First-principles data

PBEsol on HSE06 geometries run on ZnO, Mn_Zn, charge +2, spin 3/2, about Cs symmetry, nucleus: Zn with 4 O at 1.94 to 2.13 Å, 3.28 Å from the atom with the most spin, mean of 3 alike (remark: the isotropic part lacks core polarization) finished: isotropic hyperfine coupling constant of ⁶⁷Zn = 3.13 MHz, ⁶⁷Zn anisotropic hyperfine constant b (A∥ = a + 2b) = 0.28 MHz
r2SCAN on HSE06 geometries run on monoclinic ZnGaInO4 in P2/m, vanadium substituting for Ga, Ga and Zn ordered in rows, charge +1, spin 1/2, about Cs symmetry, nucleus: Zn with 4 O at 1.96 to 2.02 Å, 3.25 Å from the atom with the most spin, mean of 2 alike (remark: the isotropic part lacks core polarization) finished: isotropic hyperfine coupling constant of ⁶⁷Zn = 8.34 MHz, ⁶⁷Zn anisotropic hyperfine constant b (A∥ = a + 2b) = 0.25 MHz